| Formula | Symmetry | System | Functional | Remark | Result |
|---|---|---|---|---|---|
| Ti8Mn4Be3Os intermetallic | No. 221 | - | PET-OMat-S (machine-learned potential) | - | volume 13 Å³ per atom |
| Ni3Ga4 | C2/m | (001) surface, 9.1 Å film | PBE | - | work function 4.3 eV |
| perovskite ZrBaS3 | - | neutral barium-site vacancy, 40-atom simulation cell, with respect to the elemental phases | vdW-DF-C09 | doubtful: it includes the strain energy of another functional's geometry | formation energy 7.6 eV |
| orthorhombic NiGe | No. 62 | (100) face, thickness t = 7.9 Å | PBEsol | - | density of states within about 0.2 eV of the Fermi level 0.565 states/eV per atom |
| Mn2SbAs | No. 187 | - | PBE | - | net magnetic moment 1.5 μB per atom |
| palladium platinum telluride Pd3PtTe4 | No. 164 | - | PBEsol | without LO-TO splitting | highest zone-center phonon frequency 179 cm⁻¹ |
| TiGeO4 | No. 65 | nitrogen incorporated on the oxygen sublattice (next to 2 Ge and 1 Ti), dopant: N, 6.25% | r2SCAN | - | computed widest gap near the Fermi level 1.779 eV; computed gap between filled and empty levels 1.779 eV |
| Ga3P2As | No. 156 | (11-20) face, thickness t = 7.8 Å | HSE06@PBE | - | computed band gap 1.8 eV |